Calculated properties

crystal  symmetry  functional  gravimetric heat capacity at constant volume (298 K) [kJ/(kg K)]
BiIn2GaS6  P21/m  r2SCAN+rVV10  0.326
BaAl2(P2O7)2  P-1  DFT-r2SCAN  0.598
hexagonal lanthanum hydroxide  -  DFT-r2SCAN  0.613
erbium oxysulfide  P-3m1  DFT-r2SCAN  0.263
AgGaSiSe4  I-4  r2SCAN+rVV10  0.309
Ba5Dy8Zn4O21  I4/m  DFT-r2SCAN  0.311
Y2GeO4(CO3)  P-1  DFT-r2SCAN  0.504
Rb2LiRhBr6  P-3m1  r2SCAN+rVV10  0.316